First-principles data

With transition-state theory on HSE06-D3(BJ)//r2SCAN+rVV10 with a CCSD(T) cluster correction, we obtain for the reaction O-SiHCl(OH)* + H2O → O-SiH(OH)2* + HCl (co-reactant's ligand exchange; following O-H* + SiHCl3 → O-SiHCl2* + HCl and then O-SiHCl2* + H2O → O-SiHCl(OH)* + HCl; the grafted Si is bonded to one O of the surface) on low-cristobalite SiO2(101) carrying 4.9 single (Q³) SiOH groups per 100 Å² (1.63 nm² cell) (remark: r2SCAN+rVV10 missed its lab check on barriers; a higher saddle may lie on the way; this method's largest rise lies between other states) a log10 reaction rate (s⁻¹ per free site, from the gas, 1 Torr, 100 °C) of -4.9, a log10 reaction rate (s⁻¹ per free site, from the gas, 1 Torr, 200 °C) of -3.6, a log10 reaction rate (s⁻¹ per free site, from the gas, 1 Torr, 300 °C) of -2.8, a log10 reaction rate (s⁻¹ per free site, from the gas, 1 Torr, 400 °C) of -2.2, a common logarithm of the rate coefficient in s⁻¹ for reaction from the adsorbed state at T = 100 °C of -3.1 and a common logarithm of the rate coefficient in s⁻¹ for reaction from the adsorbed state at T = 200 °C of 0.0. With transition-state theory on r2SCAN+rVV10, we obtain for the etch step (*Si)SiBr3 + Br(g) → *Si• + SiBr4(g) (Br• breaking the last Si-Si back bond; once the site has reacted with 2 HBr) on Si(111) capped by a monolayer of H, one on each topmost Si (1.15 nm² cell) (remark: this method missed its lab check on barriers; semilocal DFT tends to lower or remove radicals' barriers; the path was followed in a higher electronic state; without the halogen atom's spin-orbit coupling) a log10 of the rate per empty site in s⁻¹ for gas-phase reactant at 1 Torr crossing the barrier at 25 °C of 0.2, a log10 of the rate per empty site in s⁻¹ for gas-phase reactant at 1 Torr crossing the barrier at 250 °C of 1.9 and a log10 of the rate per empty site in s⁻¹ for gas-phase reactant at 1 Torr crossing the barrier at 600 °C of 2.9.